Calculated properties

Formula & Space group & Case & Method & Lowest zone-center optical phonon frequency (negative if imaginary) [cm^-1] \\
\hline
PdRb$_{2}$OSe & #44 & [010]–[001] shear strain: +5.4% & HSE06 hybrid DFT & 45.96 \\
hexagonal Pd$_{2}$Ge & #189 & - & HSE06 hybrid DFT & 56.12 \\